{"formula": "low-cristobalite SiO2(101) carrying 4.9 single (Q³) SiOH groups per 100 Å²", "case": "reaction O-ZnMe* + NH3 → O-Zn(NH2)* + CH4 (co-reactant's ligand exchange; following O-H* + ZnMe2 → O-ZnMe* + CH4; the grafted Zn is bonded to one O of the surface), lateral cell size 1.63 nm²", "xc": "rev-vdW-DF2//r²SCAN+rVV10", "remark": "not checked against measurements", "E(pre-reaction complex) − E(surface) − E(gas-phase reactant) [eV]": -0.82, "final-state energy with the by-product desorbed, referenced to the isolated reactants [eV]": -0.26, "reaction energy from separated reactants to separated products at the most favorable site found [eV]": -0.55, "E(adsorbed products before desorption) − E(separated reactants) [eV]": -0.33, "ΔE_des (gaseous product) [eV]": 0.07}
{"formula": "mono-Cl-terminated Si(100)-(2×1) (one Cl bonded to each dimer atom)", "case": "etch step (*Ge)(*Si)(*SiCl)SiCl + Cl(g) → (*Ge)(*SiCl)SiCl2 + *Si• (Cl• breaking the Si-Si back bond; Ge in place of one of the site's Si neighbours), A = 1.18 nm² per surface cell", "xc": "r²SCAN+rVV10", "remark": "not checked against measurements; without the halogen atom's spin-orbit coupling", "E_ads of the reactant prior to reaction (more negative = stronger binding) [eV]": -0.28, "energy of the product relative to the separated reactants [eV]": -1.46}